Calculated properties

According to optB88-vdW//r2SCAN+rVV10, the reaction NH2* + BuSH → SBu* + NH3 (BuSH = butanethiol) on α-cristobalite SiO2(101) with 4.9 NH2 per nm² (1.63 nm² cell) (remark: r2SCAN+rVV10 missed its lab check on barriers; a higher saddle may lie on the way; the slab has a lower form; the surface is metastable, as it has a lower form) has an activation barrier relative to the adsorbed state of 1.03 eV and a ΔETS (vs. separated reactants) of 0.23 eV.

At the RPBE//r2SCAN+rVV10 level, the etch step (*Ge)2(*GeH)GeH + H2O(g) → (*Ge)(*GeH)GeH(OH) + *GeH (H2O breaking the Ge-Ge back bond) on mono-H-terminated Ge(100)-(2×1) (one H bonded to each dimer atom) (surface unit cell of 1.28 nm²) (remark: r2SCAN+rVV10 missed its lab check on barriers) shows an Ea from the adsorbed state of 1.69 eV, an apparent activation barrier relative to the separated reactants of 1.78 eV, an activation energy of the reverse reaction of 0.70 eV and an effective barrier, defined as the largest rise from any state to a later state of 1.78 eV.